Computed values

## isolated neutral Ne–In atom pair, pair energy minus the sum of the isolated-atom energies, lowest state found
scalar-relativistic LDA results
remark: not checked against measurements
V(r = 0.5 Å): 966.6 eV
V(r = 0.6 Å): 544.5 eV
V(r = 0.7 Å): 325.4 eV
V(r = 0.8 Å): 204.6 eV
V(r = 0.9 Å): 132.9 eV
V(r = 1 Å): 86.09 eV

## isolated neutral Xe–Ir atom pair, pair energy minus the sum of the isolated-atom energies, lowest state found
scalar-relativistic PBE0 results
remark: not checked against measurements
V(r = 0.4 Å): 8799.3 eV
V(r = 0.45 Å): 6124.5 eV
V(r = 0.5 Å): 4418.0 eV
V(r = 0.6 Å): 2464.5 eV
V(r = 0.7 Å): 1424.6 eV
V(r = 0.8 Å): 850.2 eV

## isolated neutral He–Ni atom pair, pair energy minus the sum of the isolated-atom energies, lowest state found
scalar-relativistic MP2 results
remark: not checked against measurements
V(r = 1.4 Å): 1.224 eV
V(r = 1.5 Å): 0.848 eV
V(r = 1.6 Å): 0.625 eV
V(r = 2.4 Å): 0.126 eV
V(r = 2.6 Å): 0.078 eV
V(r = 2.8 Å): 0.045 eV

## isolated neutral C–Rb atom pair, pair energy minus the sum of the isolated-atom energies, lowest state found
scalar-relativistic CCSD(T) results
remark: not checked against measurements
V(r = 1.5 Å): 5.331 eV
V(r = 1.6 Å): 3.601 eV
V(r = 1.8 Å): 1.500 eV
V(r = 2 Å): -0.230 eV
V(r = 2.2 Å): -1.331 eV

## isolated neutral Al–Cd atom pair, pair energy minus the sum of the isolated-atom energies, lowest state found
scalar-relativistic r2SCAN results
remark: not checked against measurements
V(r = 0.2 Å): 11140.5 eV
V(r = 0.25 Å): 6845.9 eV
V(r = 0.3 Å): 4527.8 eV
V(r = 0.35 Å): 3158.6 eV
V(r = 0.4 Å): 2242.1 eV
V(r = 0.45 Å): 1609.2 eV

## isolated neutral Na–Cl atom pair, pair energy minus the sum of the isolated-atom energies, lowest state found
scalar-relativistic MP2 results
remark: not checked against measurements
V(r = 0.9 Å): 68.06 eV
V(r = 1 Å): 46.13 eV
V(r = 1.1 Å): 32.26 eV
V(r = 1.2 Å): 22.65 eV
V(r = 1.3 Å): 15.36 eV
V(r = 1.4 Å): 9.634 eV

## isolated neutral Ru–W atom pair, pair energy minus the sum of the isolated-atom energies, lowest state found
scalar-relativistic ωB97M-V results
remark: not checked against measurements
V(r = 0.8 Å): 636.4 eV
V(r = 0.9 Å): 371.9 eV
V(r = 1 Å): 219.5 eV

## isolated neutral S–Xe atom pair, pair energy minus the sum of the isolated-atom energies, lowest state found
scalar-relativistic ωB97M-V results
remark: not checked against measurements
V(r = 2 Å): 2.148 eV
V(r = 2.2 Å): 0.796 eV
V(r = 2.4 Å): 0.458 eV
V(r = 2.6 Å): 0.523 eV
V(r = 2.8 Å): 0.331 eV
V(r = 3 Å): 0.132 eV

## an isolated pair of neutral H and Ca atoms, lowest electronic state found, relative to the separate atoms
scalar-relativistic Hartree-Fock results
remark: not checked against measurements
V(r = 0.05 Å): 4122.3 eV
V(r = 0.07 Å): 2640.2 eV
V(r = 0.1 Å): 1581.6 eV
V(r = 0.125 Å): 1122.0 eV
V(r = 0.15 Å): 838.6 eV
V(r = 0.2 Å): 521.6 eV

## an isolated pair of neutral C and Sn atoms, lowest electronic state found, relative to the separate atoms
scalar-relativistic MP2 results
remark: not checked against measurements
V(r = 1.6 Å): -0.603 eV
V(r = 1.8 Å): -2.265 eV

## an isolated pair of neutral Ca and La atoms, lowest electronic state found, relative to the separate atoms
scalar-relativistic Hartree-Fock results
remark: not checked against measurements
V(r = 2 Å): 7.425 eV
V(r = 2.2 Å): 4.108 eV
V(r = 2.4 Å): 2.370 eV
V(r = 2.6 Å): 1.398 eV
V(r = 2.8 Å): 0.749 eV

## an isolated pair of neutral Ti and Te atoms, lowest electronic state found, relative to the separate atoms
scalar-relativistic MP2 results
remark: not checked against measurements
V(r = 0.25 Å): 11604.7 eV
V(r = 0.3 Å): 7473.2 eV
V(r = 0.35 Å): 5042.7 eV
V(r = 0.4 Å): 3541.7 eV
V(r = 0.45 Å): 2575.4 eV
V(r = 0.5 Å): 1914.8 eV

## isolated neutral Se–Rb atom pair, pair energy minus the sum of the isolated-atom energies, lowest state found
scalar-relativistic ωB97M-V results
remark: not checked against measurements
V(r = 2.2 Å): -0.099 eV
V(r = 2.4 Å): -1.450 eV

## isolated neutral Sr–W atom pair, pair energy minus the sum of the isolated-atom energies, lowest state found
scalar-relativistic MP2 results
remark: not checked against measurements; lacks spin-orbit coupling, which matters here; less sure, as one determinant describes the pair poorly
V(r = 2.2 Å): 1.525 eV

## an isolated pair of neutral He and Mg atoms, lowest electronic state found, relative to the separate atoms
scalar-relativistic CCSD(T) results
remark: not checked against measurements
V(r = 0.05 Å): 5043.7 eV
V(r = 0.07 Å): 3250.2 eV
V(r = 0.1 Å): 1967.6 eV
V(r = 0.125 Å): 1396.6 eV
V(r = 0.15 Å): 1032.5 eV
V(r = 0.2 Å): 612.9 eV

## isolated neutral Cr–Ni atom pair, pair energy minus the sum of the isolated-atom energies, lowest state found
scalar-relativistic ωB97M-V results
remark: not checked against measurements
V(r = 0.25 Å): 7345.6 eV
V(r = 0.3 Å): 4725.6 eV
V(r = 0.35 Å): 3211.1 eV
V(r = 0.4 Å): 2281.4 eV
V(r = 0.45 Å): 1605.1 eV
V(r = 0.5 Å): 1118.7 eV

## isolated neutral P–Ir atom pair, pair energy minus the sum of the isolated-atom energies, lowest state found
scalar-relativistic ωB97M-V results
remark: not checked against measurements; lacks spin-orbit coupling, which matters here
V(r = 0.9 Å): 197.9 eV
V(r = 1 Å): 121.3 eV
V(r = 1.1 Å): 73.88 eV
V(r = 1.2 Å): 44.04 eV
V(r = 1.3 Å): 25.02 eV
V(r = 1.4 Å): 13.00 eV

## isolated neutral Nb–La atom pair, pair energy minus the sum of the isolated-atom energies, lowest state found
scalar-relativistic CCSD(T) results
remark: not checked against measurements; less sure, as one determinant describes the pair poorly
V(r = 2 Å): -1.162 eV
V(r = 2.2 Å): -2.679 eV

## isolated neutral Be–Ge atom pair, pair energy minus the sum of the isolated-atom energies, lowest state found
scalar-relativistic MP2 results
remark: not checked against measurements
V(r = 0.8 Å): 61.88 eV
V(r = 0.9 Å): 40.45 eV
V(r = 1 Å): 27.36 eV
V(r = 1.1 Å): 18.87 eV
V(r = 1.2 Å): 13.06 eV
V(r = 1.3 Å): 8.730 eV

## isolated neutral B–Ni atom pair, pair energy minus the sum of the isolated-atom energies, lowest state found
scalar-relativistic ωB97M-V results
remark: not checked against measurements
V(r = 0.35 Å): 790.1 eV
V(r = 0.4 Å): 565.1 eV
V(r = 0.45 Å): 412.7 eV
V(r = 0.5 Å): 302.8 eV
V(r = 0.6 Å): 162.7 eV
V(r = 0.7 Å): 86.97 eV

## isolated neutral F–Se atom pair, pair energy minus the sum of the isolated-atom energies, lowest state found
scalar-relativistic ωB97M-V results
remark: not checked against measurements
V(r = 0.15 Å): 10197.1 eV
V(r = 0.2 Å): 5878.7 eV
V(r = 0.25 Å): 3777.1 eV
V(r = 0.3 Å): 2491.1 eV
V(r = 0.35 Å): 1689.3 eV
V(r = 0.4 Å): 1180.8 eV

## isolated neutral Kr–Ag atom pair, pair energy minus the sum of the isolated-atom energies, lowest state found
scalar-relativistic MP2 results
remark: not checked against measurements
V(r = 0.45 Å): 3455.5 eV
V(r = 0.5 Å): 2480.7 eV
V(r = 0.7 Å): 839.4 eV
V(r = 0.8 Å): 517.0 eV
V(r = 0.9 Å): 316.1 eV
V(r = 1 Å): 195.0 eV

## isolated neutral Ne–Te atom pair, pair energy minus the sum of the isolated-atom energies, lowest state found
scalar-relativistic CCSD(T) results
remark: not checked against measurements
V(r = 0.2 Å): 9395.5 eV
V(r = 0.25 Å): 5787.0 eV
V(r = 0.3 Å): 3829.5 eV
V(r = 0.35 Å): 2672.2 eV
V(r = 0.4 Å): 1911.0 eV
V(r = 0.45 Å): 1381.2 eV

## isolated neutral Te–Cs atom pair, pair energy minus the sum of the isolated-atom energies, lowest state found
scalar-relativistic Hartree-Fock results
remark: not checked against measurements
V(r = 2.4 Å): 2.472 eV
V(r = 2.6 Å): 0.584 eV
V(r = 2.8 Å): -0.461 eV

## isolated neutral Sc–Ir atom pair, pair energy minus the sum of the isolated-atom energies, lowest state found
scalar-relativistic Hartree-Fock results
remark: not checked against measurements
V(r = 0.3 Å): 9135.4 eV
V(r = 0.35 Å): 6120.3 eV
V(r = 0.4 Å): 4200.8 eV
V(r = 0.45 Å): 2951.2 eV
V(r = 0.5 Å): 2126.7 eV
V(r = 0.6 Å): 1177.7 eV

## isolated neutral N–Sn atom pair, pair energy minus the sum of the isolated-atom energies, lowest state found
scalar-relativistic LDA results
remark: not checked against measurements
V(r = 1 Å): 54.96 eV
V(r = 1.1 Å): 32.92 eV
V(r = 1.2 Å): 18.39 eV
V(r = 1.3 Å): 8.951 eV
V(r = 1.4 Å): 2.993 eV
V(r = 1.5 Å): -0.616 eV

## isolated neutral Be–Pt atom pair, pair energy minus the sum of the isolated-atom energies, lowest state found
scalar-relativistic MP2 results
remark: not checked against measurements; lacks spin-orbit coupling, which matters here
V(r = 1.3 Å): 4.217 eV
V(r = 1.4 Å): 0.478 eV
V(r = 1.5 Å): -1.827 eV
V(r = 1.6 Å): -3.174 eV

## isolated neutral Ru–Xe atom pair, pair energy minus the sum of the isolated-atom energies, lowest state found
scalar-relativistic LDA results
remark: not checked against measurements
V(r = 1.4 Å): 47.78 eV
V(r = 1.5 Å): 30.84 eV
V(r = 1.6 Å): 19.81 eV
V(r = 1.8 Å): 7.682 eV
V(r = 2 Å): 2.395 eV
V(r = 2.2 Å): 0.258 eV

## an isolated pair of neutral Ar and La atoms, lowest electronic state found, relative to the separate atoms
scalar-relativistic r2SCAN results
remark: not checked against measurements
V(r = 0.6 Å): 987.3 eV
V(r = 0.7 Å): 596.6 eV
V(r = 0.8 Å): 384.9 eV
V(r = 0.9 Å): 259.4 eV

## isolated neutral Be–Cd atom pair, pair energy minus the sum of the isolated-atom energies, lowest state found
scalar-relativistic PBE0 results
remark: not checked against measurements
V(r = 2.6 Å): -0.042 eV

## isolated neutral N–Sb atom pair, pair energy minus the sum of the isolated-atom energies, lowest state found
scalar-relativistic r2SCAN results
remark: not checked against measurements
V(r = 0.15 Å): 11635.0 eV
V(r = 0.2 Å): 6753.4 eV
V(r = 0.25 Å): 4185.3 eV
V(r = 0.3 Å): 2746.7 eV
V(r = 0.35 Å): 1903.5 eV
V(r = 0.4 Å): 1375.8 eV

## isolated neutral Cu–Re atom pair, pair energy minus the sum of the isolated-atom energies, lowest state found
scalar-relativistic ωB97M-V results
remark: not checked against measurements
V(r = 0.8 Å): 421.6 eV
V(r = 0.9 Å): 248.2 eV